Computed values

Compound  System  Theory  Remark  Result
the reaction vtms* → Si(CH3)2(CHCH2)* + CH3* on Al-terminated θ-CuAl2(001)  vtms: vinyltrimethylsilane, SiC5H12  harmonic transition-state theory on r2SCAN+rVV10//rev-vdW-DF2  the same calculation in rev-vdW-DF2 missed its lab check on barriers  lg(k_fwd/s⁻¹) at 200 °C -7.8; lg(k_fwd/s⁻¹) at 300 °C -4.2; lg(k_fwd/s⁻¹) at 400 °C -1.7; log10 of the reverse rate coefficient in s⁻¹ per surface site at 300 °C, for unit coverages of the reacting species -2.0; log10 of the reactive sticking probability at 300 °C -7.7
formation of 2 boron adatoms from adsorbed B2 on silicon-terminated tetragonal MoSi₂(112)  -  harmonic transition-state theory on r2SCAN+rVV10//rev-vdW-DF2  the same calculation in rev-vdW-DF2 missed its lab check on barriers; the surface itself rearranges; the barrier may be far too high, as the path may not begin at the reactant's lowest pose; only an estimate, as no saddle converged  lg(k_fwd/s⁻¹) at 200 °C 1.4; lg(k_fwd/s⁻¹) at 300 °C 3.5; lg(k_fwd/s⁻¹) at 400 °C 5.0